compound	symmetry	functional	result
cubic Fr2KYAt6	Fm-3m	r2SCAN+rVV10	CBM effective mass 1.10 m0
orthorhombic Ba2Pd3Ga	Cmcm	r2SCAN	lightness in the CIE L*a*b* color space 75; colour parameter a* -2; b* value 6; metric chroma C*ab 6